First-principles data

an O vacancy near the interface of amorphous HfO2 on amorphous SiO2, 0.3 Å into the amorphous HfO2 from interface 1, at a site bonded to 1 Hf + 1 Si; HSE (remark: one site in one model; a metastable level; this method missed its lab check); ε_vert(+1→0) − E_VBM(a-HfO₂): 4.13 eV; reorganization energy in the final charge state, q = +1 → 0: 1.80 eV; ε_vert(0→+1) − E_VBM(a-HfO₂): 0.74 eV; reorganization energy in the final charge state, q = 0 → +1: 1.59 eV; ΔQ = (Σ mi ΔR_i²)^½ between charge states +1 and 0: 4.7 amu^½ Å
vacant O site near the boundary between non-crystalline HfO₂ and non-crystalline Al₂O₃, 1.7 Å into the amorphous HfO2 from interface 2, at a site bonded to 1 Al + 2 Hf; HSE (remark: one site in one model; the glass itself may hold the carrier; not converged with the cell's size; this method missed its lab check; includes rebonding); ε_vert(0→-1) − E_VBM(a-HfO₂): 5.66 eV; reorganization energy in the final charge state, q = 0 → -1: 0.81 eV; ε_vert(-1→0) − E_VBM(a-HfO₂): 3.64 eV; reorganization energy in the final charge state, q = -1 → 0: 1.21 eV; ΔQ = (Σ mi ΔR_i²)^½ between charge states 0 and -1: 7.0 amu^½ Å